DFT results

We ran GGA-PBEsol on NbNiCo₂ (space group P4/mmm, no. 123) (using the NbRhCo₂ cell parameters) and found that its mean NN distance is 2.596 Å and its ⟨dNN⟩ (Ni site, 12-fold coordination) is 2.603 Å.

When ordered SrGa₁.₅Al₂.₅ (space group P2, no. 3) is calculated with PET-MAD-S 1.6 (machine-learned potential), the volume per atom is 21.5 Å3/atom.

Measurements on CuGaTe2 (I-42d) find a band gap of 1.24 eV (chalcopyrite). When chalcopyrite copper gallium telluride is calculated with LDA, the calculated band gap is 0.27 eV.

When ordered MoSi₀.₅Ge₁.₅ (space group Amm2, no. 38) is calculated with PBE+SOC, the DOS near EF (about ±0.2 eV) is 0.189 states/eV per atom.

We ran r2SCAN+rVV10 on InAl₂Sb₃ (space group P3m1, no. 156) and found that its volume per atom is 23.9 Å3/atom.

We ran SevenNet-0 (machine-learned potential) on Zn₃S₂Te (space group I4̄m2, no. 119) and found that its volume per atom is 23.1 Å3/atom.

We ran GGA-PBE on lanthanum silver oxysulfide (LaAgOS) (space group P4/nmm, no. 129) and found that its heat of formation is -2.00 eV per atom.

We ran GGA-PBEsol on Fe₂NiB (space group I4̄, no. 82) (+0.5% isotropic strain within the (001) plane) and found that its magnetization M is 0.97 μB/atom.

When Cd₂HgSeTe₂ (space group I4̄m2, no. 119) is calculated with GGA-PBEsol, the incompressibility is 45 GPa.

We ran MACE-MPA-0 (machine-learned potential) on Pt₃GeSi (space group Cmcm, no. 63) and found that its shear modulus (VRH average) is 58.15 GPa, its VRH-averaged elastic modulus E is 158.6 GPa, its VRH Poisson's ratio is 0.364, its speed of sound (longitudinal, polycrystalline) is 4.333 km/s, its polycrystalline shear wave velocity is 2.004 km/s and its Debye temperature (elastic) is 268.2 K.

We ran revPBE on CaAl₂ZrO₆ (space group R32, no. 155) and found that its calculated band gap is 3.79 eV.

We ran PET-MAD-S 1.6 (machine-learned potential) on Cs₂NaBiF₆ (space group P4/mmm, no. 123) and found that its heat of formation is -2.82 eV per atom.